First-principles data

1. N2O* on hfac-precovered Ir(111) (1.9 hfac/nm²), 1.61 nm² cell, hfac: hexafluoroacetylacetonate: optB88-vdW//rev-vdW-DF2 (remark: the same calculation in rev-vdW-DF2 missed its lab check on clean surfaces) adsorption energy (negative if bound) -0.47 eV
2. Ti(NMe2)4 adsorbed on fluorinated anatase TiO2(101), with 5.2 terminal F and 5.2 bridging F per nm², coverage 0.86 per nm², intact: RPBE-D3//r2SCAN+rVV10 (remark: not checked against measurements; the gap nearly closes, so it's sensitive to the cell and method) adsorption energy (negative if bound) -1.50 eV
3. adsorbed MoI4 on the Si-terminated (110) surface of Mo3Si at a preadsorbed Si coverage of 17.7 atoms nm⁻², simulation cell of 1.35 nm² in the surface plane: RPBE//rev-vdW-DF2 (remark: the same calculation in rev-vdW-DF2 missed its lab check on clean surfaces; the surface itself rearranges; the search may have missed a lower arrangement of the layer) adsorption energy (negative if bound) -1.35 eV
4. PH3(ads) on clean Nb(110), molecular adsorbate, areal density 0.81 nm⁻²: vdW-DF2 (remark: the same calculation in r2SCAN+rVV10 missed its lab check; partly dissociated, with a bond stretched by over 18%; at best metastable, as a reacted form is lower in r2SCAN+rVV10) adsorption energy (negative if bound) -0.85 eV
5. NO adsorbed on chlorinated monoclinic HfO2(-111), with 2.3 terminal Cl and 6.9 bridging Cl per nm², coverage 0.76 per nm², intact: RPBE-D3//r2SCAN+rVV10 (remark: not checked against measurements) adsorption energy (negative if bound) -0.16 eV
6. CH2C(OH)CHCO/Rh(100): RPBE//rev-vdW-DF2 (remark: the same calculation in rev-vdW-DF2 missed its lab check) adsorption energy (negative if bound) -1.68 eV, formation energy (against CH4(g), H2O(g) and H2(g)) 5.82 eV
7. Ni(CO)4 adsorbed on Si-terminated NiSi2(111) precovered with 5.2 CH3 per nm², 1.15 nm² cell: RPBE//rev-vdW-DF2 (remark: the same calculation in rev-vdW-DF2 missed its lab check on clean surfaces) adsorption energy (negative if bound) 0.33 eV, change in adsorption energy from the clean surface (positive if weaker) 0.13 eV
8. Al(CH3)2Cl adsorbed on Al-terminated RuAl(100) precovered with 1.9 chd per nm², 1.61 nm² cell, chd: 1,3-cyclohexadiene: r2SCAN+rVV10//rev-vdW-DF2 (remark: the same calculation in rev-vdW-DF2 missed its lab check on clean surfaces) adsorption energy (negative if bound) -2.04 eV
9. aniline adsorbed on bare GaP(110), coverage 0.80 per nm², intact: ωB97M-V//r2SCAN+rVV10 (remark: the same calculation in r2SCAN+rVV10 missed its lab check) adsorption energy (negative if bound) -1.51 eV
10. CH3 adsorbate on Si-terminated CoSi2(111) bearing 9.9 Cl atoms nm⁻², simulation cell of 1.12 nm² in the surface plane: optB88-vdW//rev-vdW-DF2 (remark: the same calculation in rev-vdW-DF2 missed its lab check on clean surfaces; the surface itself rearranges; the layer rearranges into a higher form than its reference, and a lower one may exist; an adsorbed state may be short-lived; the layer has a lower arrangement that the search missed; may include a further rebuilding of the surface) adsorption energy (negative if bound) -1.62 eV, change in adsorption energy from the clean surface (positive if weaker) 0.70 eV
11. CH3* on Ru(0001) at a CH3 precoverage of 5.9 nm⁻², simulation cell of 1.02 nm² in the surface plane: optB88-vdW//rev-vdW-DF2 (remark: the same calculation in rev-vdW-DF2 missed its lab check on clean surfaces) adsorption energy (negative if bound) -2.14 eV, change in adsorption energy from the clean surface (positive if weaker) 0.20 eV
12. SF6 on clean Si0.5Ge0.5(100)-p(2×2) with buckled dimers, molecular adsorbate, areal density 0.82 nm⁻²: r2SCAN+rVV10 (remark: this method missed its lab check; one random arrangement of the alloy; at best metastable, as a reacted form is lower in r2SCAN+rVV10) adsorption energy (negative if bound) -0.27 eV